Simulation summary

r2SCAN on HSE06 geometries predicts that Al-site As in wurtzite AlN (charge -1, spin 1/2, about Cs symmetry, nucleus: N with 4 Al at 1.88 to 1.90 Å, 3.33 Å from the atom with the most spin, mean of 2 alike) (remark: this charge is never the stable one) has a C_Q(¹⁴N) of 0.13 MHz and a net unpaired spin inside the atomic Voronoi polyhedron of 0.024 electrons.
HSE06 predicts that N-site As in wurtzite GaN (charge +1, spin 1/2, about C1 symmetry, nucleus: N with 4 Ga at 1.93 to 1.97 Å, 3.2 Å from the atom with the most spin) (remark: the sign means little, as η is near 1) has a C_Q(¹⁴N) of -0.38 MHz and a η_EFG of 0.99.
r2SCAN on HSE06 geometries gives a Ti–H defect pair (Ti_Si–H_i) in beta-Si3N4 (charge -2, spin 1/2, about Cs symmetry, nucleus: N with 2 Si at 1.62 to 1.67 Å and 1 Ti at 1.98 Å, 1.98 Å from the atom with the most spin, mean of 2 alike) a C_Q(¹⁴N) of 1.15 MHz and a net unpaired spin inside the atomic Voronoi polyhedron of 0.035 electrons.
r2SCAN on HSE06 geometries predicts that a N–H defect pair (N_O–H_i) in sinoite (Si2N2O) (charge +1, spin 1/2, about Cs symmetry, nucleus: N with 1 H at 1.03 Å and 2 Si at 1.78 Å, part of the defect and with the most spin) has a C_Q(¹⁴N) of -1.69 MHz and a net unpaired spin inside the atomic Voronoi polyhedron of 0.488 electrons.